Calculated properties

Task: estimate the SevenNet-l3i5 (machine-learned potential) result for ordered Ga<sub>0.5</sub>Al<sub>0.5</sub>P (Cm, monoclinic) (uniaxially strained by -1.2% along [010]).
Answer: strain energy E<sub>s</sub> 1.056 meV atom⁻¹ and uniaxial stress σ (positive in tension) -1.346 GPa

Task: estimate the MACE-MPA-0 (machine-learned potential) result for diindium trioxide (R-3, rhombohedral) (+1.8% [0001]/[11-20] shear strain).
Answer: strain energy E<sub>s</sub> 0.636 meV atom⁻¹ and τ<sub>shear</sub> 0.806 GPa

Task: estimate the PBE result for YSc2InN4 (I-4m2) (+2.4% biaxial strain in the (110) plane) (remark: doubtful).
Answer: strain energy E<sub>s</sub> 16.38 meV atom⁻¹

Task: estimate the PET-MAD-S 1.6 (machine-learned potential) result for WIn<sub>2</sub>O<sub>6</sub> (P4<sub>2</sub>/mnm, tetragonal) (+1% biaxial strain parallel to (001)).
Answer: strain energy E<sub>s</sub> 2.391 meV atom⁻¹ and mean in-plane normal stress in the tension-positive convention 3.059 GPa